Computed values

Ga at the fcc Ag Σ5 (210)[001] symmetric tilt GB, A = 0.75 nm² per solute by r²SCAN (remark: not checked against measurements) -> free-surface segregation energy from a substitutional site in bulk Ag (negative if bound) (solute at its most stable site on either fracture surface) -0.30 eV